{"compound": "c-BAs", "system": "B-site P", "method": "DD-RSH-CAM", "remark": "unreliable, as a larger cell changes the relaxation energy greatly", "relaxation energy (hole capture at charge +1) [eV]": 0.17}
{"compound": "cubic Y2O3", "space_group": "Ia-3, No. 206", "system": "Y-site vanadium, on the Y site with 6 O neighbours at a mean 2.28 Å, net spin 1 μB at charge +1 and 2 μB at charge 0", "method": "HISS", "remark": "such values missed their lab check", "relaxation energy (charge +1, from the geometry of charge 0) [eV]": 1.30, "Huang Rhys factor (charge +1, from the geometry of charge 0)": 21, "effective phonon energy (charge +1, along the +1/0 configuration coordinate) [meV]": 60, "relaxation energy (charge 0, from the geometry of charge +1) [eV]": 1.34, "Huang Rhys factor (charge 0, from the geometry of charge +1)": 24, "effective phonon energy (charge 0, along the +1/0 configuration coordinate) [meV]": 52}
{"compound": "β-Ga2O3", "space_group": "C2/m", "system": "Re on Ga's site, on the Ga site with 6 O neighbours at a mean 2.00 Å, net spin 2 μB at charge +2 and 3 μB at charge +1", "method": "r²SCAN", "remark": "such values missed their lab check", "relaxation energy (charge +2, from the geometry of charge +1) [eV]": 0.87, "Huang Rhys factor (charge +2, from the geometry of charge +1)": 16, "effective phonon energy (charge +2, along the +2/+1 configuration coordinate) [meV]": 46, "relaxation energy (charge +1, from the geometry of charge +2) [eV]": 0.93, "Huang Rhys factor (charge +1, from the geometry of charge +2)": 17, "effective phonon energy (charge +1, along the +2/+1 configuration coordinate) [meV]": 47}
{"compound": "anatase (TiO2)", "system": "O-site N, net spin 1 μB at charge +4 and 2 μB at charge +3, in a metastable form at charge +4", "method": "r²SCAN", "remark": "it has rearranged away from the named sites; one charge is never the lowest (negative U); from an extrapolated curve; such values missed their lab check", "relaxation energy (charge +4, from the geometry of charge +3) [eV]": 1.90, "relaxation energy (charge +3, from the geometry of charge +4) [eV]": 3.05}
{"compound": "wurtzite AlN", "space_group": "P6_3mc, No. 186", "system": "N-site Sb, net spin 1 μB at charge +1 and 0 μB at charge 0", "method": "HISS", "remark": "such values missed their lab check", "relaxation energy (charge +1, from the geometry of charge 0) [eV]": 0.80, "Huang Rhys factor (charge +1, from the geometry of charge 0)": 14, "effective phonon energy (charge +1, along the +1/0 configuration coordinate) [meV]": 47, "relaxation energy (charge 0, from the geometry of charge +1) [eV]": 0.84, "Huang Rhys factor (charge 0, from the geometry of charge +1)": 15, "effective phonon energy (charge 0, along the +1/0 configuration coordinate) [meV]": 49}
{"compound": "diamond cubic Si", "system": "Au substitutional paired with vanadium at an interstitial site, net spin 1 μB at charge +1 and 2 μB at charge 0", "method": "r²SCAN", "remark": "may be a broken-symmetry spin state; such values missed their lab check", "relaxation energy (charge +1, from the geometry of charge 0) [eV]": 0.03, "Huang Rhys factor (charge +1, from the geometry of charge 0)": 1.4, "effective phonon energy (charge +1, along the +1/0 configuration coordinate) [meV]": 18, "relaxation energy (charge 0, from the geometry of charge +1) [eV]": 0.03, "Huang Rhys factor (charge 0, from the geometry of charge +1)": 1.7, "effective phonon energy (charge 0, along the +1/0 configuration coordinate) [meV]": 18}
{"compound": "h-BN", "space_group": "P6_3/mmc, No. 194", "system": "N-site O, net spin 0 μB at charge +1 and 1 μB at charge 0", "method": "DD-r²SCAN", "remark": "such values missed their lab check", "relaxation energy (charge +1, from the geometry of charge 0) [eV]": 1.70, "Huang Rhys factor (charge +1, from the geometry of charge 0)": 29, "effective phonon energy (charge +1, along the +1/0 configuration coordinate) [meV]": 56, "relaxation energy (charge 0, from the geometry of charge +1) [eV]": 0.79, "Huang Rhys factor (charge 0, from the geometry of charge +1)": 13, "effective phonon energy (charge 0, along the +1/0 configuration coordinate) [meV]": 54}
{"compound": "alpha-quartz SiO2", "space_group": "P3221", "system": "As on Si's site next to C on O's site, net spin 1 μB at charge 0 and 0 μB at charge -1", "method": "HSE", "remark": "it has rearranged away from the named sites; such values missed their lab check", "relaxation energy (charge 0, from the geometry of charge -1) [eV]": 1.22, "Huang Rhys factor (charge 0, from the geometry of charge -1)": 28, "effective phonon energy (charge 0, along the 0/-1 configuration coordinate) [meV]": 34, "relaxation energy (charge -1, from the geometry of charge 0) [eV]": 1.23, "Huang Rhys factor (charge -1, from the geometry of charge 0)": 27, "effective phonon energy (charge -1, along the 0/-1 configuration coordinate) [meV]": 36}
{"compound": "sapphire (Al2O3)", "system": "Al-site Re, net spin 1 μB at charge -3 and 0 μB at charge -4", "method": "DD-r²SCAN", "remark": "one charge is never the lowest (negative U); an unsure charge correction; such values missed their lab check", "relaxation energy (charge -3, from the geometry of charge -4) [eV]": 1.44, "Huang Rhys factor (charge -3, from the geometry of charge -4)": 38, "effective phonon energy (charge -3, along the -3/-4 configuration coordinate) [meV]": 30, "relaxation energy (charge -4, from the geometry of charge -3) [eV]": 1.28, "Huang Rhys factor (charge -4, from the geometry of charge -3)": 27, "effective phonon energy (charge -4, along the -3/-4 configuration coordinate) [meV]": 38}
{"compound": "bixbyite In2O3", "space_group": "Ia-3, No. 206", "system": "In-site Au, on the In site with 6 O neighbours at a mean 2.18 Å, net spin 0 μB at charge +2 and 1 μB at charge +1", "method": "HISS", "remark": "one charge is never the lowest (negative U); such values missed their lab check", "relaxation energy (charge +2, from the geometry of charge +1) [eV]": 1.48, "Huang Rhys factor (charge +2, from the geometry of charge +1)": 27, "effective phonon energy (charge +2, along the +2/+1 configuration coordinate) [meV]": 52, "relaxation energy (charge +1, from the geometry of charge +2) [eV]": 1.47, "Huang Rhys factor (charge +1, from the geometry of charge +2)": 35, "effective phonon energy (charge +1, along the +2/+1 configuration coordinate) [meV]": 39}
{"compound": "HfZrO4", "space_group": "Pc, No. 7", "system": "Hf-site Ti, net spin 1 μB at charge -1 and 2 μB at charge -2", "method": "r²SCAN", "remark": "such values missed their lab check", "relaxation energy (charge -1, from the geometry of charge -2) [eV]": 0.72, "Huang Rhys factor (charge -1, from the geometry of charge -2)": 12, "effective phonon energy (charge -1, along the -1/-2 configuration coordinate) [meV]": 50, "effective phonon energy (charge -2, along the -1/-2 configuration coordinate) [meV]": 44}
{"compound": "baddeleyite (ZrO2)", "system": "Zr-site Pt, net spin 1 μB at charge +1 and 0 μB at charge 0", "method": "HSE", "remark": "such values missed their lab check", "relaxation energy (charge +1, from the geometry of charge 0) [eV]": 0.87, "Huang Rhys factor (charge +1, from the geometry of charge 0)": 20, "effective phonon energy (charge +1, along the +1/0 configuration coordinate) [meV]": 35, "relaxation energy (charge 0, from the geometry of charge +1) [eV]": 1.00, "Huang Rhys factor (charge 0, from the geometry of charge +1)": 22, "effective phonon energy (charge 0, along the +1/0 configuration coordinate) [meV]": 39}